Calculated properties

When the Ru_C defect in 4H-carborundum (P6_3mc) (4H structure, quasi-cubic C site, q = 0, isotropic average) is calculated with PBEsol (partly with r2SCAN force constants) + T-matrix and Boltzmann transport (remark: the same calculation in r2SCAN missed its lab check; from a small supercell, whose images affect the defect strongly), the defect density required to reduce the lattice thermal conductivity by 10% at 300 K is 2.7e+18 cm⁻³ and the defect density required to reduce the lattice thermal conductivity by 50% at 300 K is 4.1e+19 cm⁻³.